First-principles data

Formula; Symmetry; Method; Remark; ΔE_mix vs. Cm GaLuO3 and Cm GaScO3 [meV atom⁻¹]
Ga2LuScO6; Cm, No. 8; PBEsol0; doubtful: it includes the strain energy of another functional's geometry; -13.05